GGA-PBEsol gives the (11-20) AgBrClNa surface (#160) (8.1-Å-thick slab) a mean NN distance of 2.638 Å, a film thickness measured between the outermost atomic centers of 6.820 Å and a closest atom–atom distance of 2.535 Å. GGA-PBEsol gives the (010) ordered In0.8Ga0.2P0.2As0.8 surface (#44) (8.4-Å-thick slab) a mean NN distance of 2.552 Å, a film thickness measured between the outermost atomic centers of 7.118 Å and a closest atom–atom distance of 2.425 Å. GGA-PBEsol gives the (11-20) BaPtSb surface (#187) (9.1-Å-thick slab) a mean NN distance of 2.833 Å, a film thickness measured between the outermost atomic centers of 7.323 Å and a closest atom–atom distance of 2.567 Å. GGA-PBE gives the (100) SiTi surface (#65) (10.9-Å-thick slab) a mean NN distance of 2.622 Å, a film thickness measured between the outermost atomic centers of 9.133 Å and a closest atom–atom distance of 2.592 Å. rVV10 predicts that an atomically thin sheet of C2CoN2S2 (#12) (1 monolayer) has a mean NN distance of 1.410 Å, a thickness d from the bottommost to the topmost atom of 3.030 Å, an a-axis lattice constant of 3.637 Å and a cell length b of 10.29 Å. GGA-PBE gives the (100) BrClTi surface (#129) (6.9-Å-thick slab) a mean NN distance of 2.618 Å, a film thickness measured between the outermost atomic centers of 5.412 Å and a closest atom–atom distance of 2.509 Å. r2SCAN meta-GGA predicts that the (010) AsIn3P2 surface (#44) (6.3-Å-thick slab) has a mean NN distance of 2.556 Å, a film thickness measured between the outermost atomic centers of 4.652 Å and a closest atom–atom distance of 2.524 Å. GGA-PBEsol gives the (110) B1 PbTe surface (13.6-Å-thick slab) a mean NN distance of 3.065 Å, a film thickness measured between the outermost atomic centers of 11.66 Å and a closest atom–atom distance of 3.042 Å. PBE+D3(BJ) predicts that an atomically thin sheet of Ga6S5Se (#8) (1 monolayer) has a mean NN distance of 2.371 Å, a thickness d from the bottommost to the topmost atom of 4.807 Å, an a-axis lattice constant of 3.647 Å and a cell length b of 18.92 Å. GGA-PBE predicts that the (11-20) AlZn surface (#166) (4.3-Å-thick slab) has a mean NN distance of 2.772 Å, a film thickness measured between the outermost atomic centers of 2.927 Å and a closest atom–atom distance of 2.772 Å. GGA-PBE predicts that the (110) Co4Fe surface (#139) (5.3-Å-thick slab) has a mean NN distance of 2.453 Å, a film thickness measured between the outermost atomic centers of 3.536 Å and a closest atom–atom distance of 2.435 Å. GGA-PBE gives the (11-20) CHfN3Ti3 surface (#160) (7.7-Å-thick slab) a mean NN distance of 2.055 Å, a film thickness measured between the outermost atomic centers of 6.341 Å and a closest atom–atom distance of 1.977 Å.